Computed values

trigonal SnSi5 [P3m1, #156], +3% equibiaxial strain in (0001), other strain components zero | GGA-PBEsol (remark: doubtful: the gap is so narrow that the bands may be crossed or inverted) | calculated VBM–CBM gap: 0.12 eV
CoSi [Pnma], +2.4% biaxial strain in the (001) plane | GGA-PBEsol | electronic DOS in a window of about ±0.2 eV centered on the Fermi energy: 0.735 states/eV per atom | energy difference ΔE with respect to the unstrained lattice: 13.74 meV atom⁻¹ | avg. in-plane stress (+ = tension): 7.733 GPa
Zn3HgSe4 [Amm2] | r²SCAN | maximum phonon frequency at Γ (simulation cell): 219.4 cm^-1 | energy of mixing ΔE_mix (reference states: HgSe and ZnSe, both in space group P42/mnm): 20.11 meV atom⁻¹
tetragonal AlTi2HfB [P4/mmm, #123] | LDA | volume: 15.9 Å³/atom
TiPdPt [P63/mmc] | r²SCAN | c-axis resistivity–mean free path product: 7.671 10⁻¹⁶ Ω m²
tetragonal GaZn2YMg [I-4m2, #119] | MACE-MPA-0 (machine-learned potential) (remark: without LO-TO splitting) | highest optical phonon frequency at Γ: 255 cm^-1
cubic WNb [Fd-3m, #227] | rSCAN | volume: 16.7 Å³/atom
Pb2Cd2S3Te [Cm], +0.8% uniaxial strain along [010] | LDA (remark: doubtful: it relaxed to a cell whose proportions differ from the given one's by over 8%) | energy difference ΔE with respect to the unstrained lattice: 0.319 meV atom⁻¹ | uniaxial normal stress (compression negative): 0.534 GPa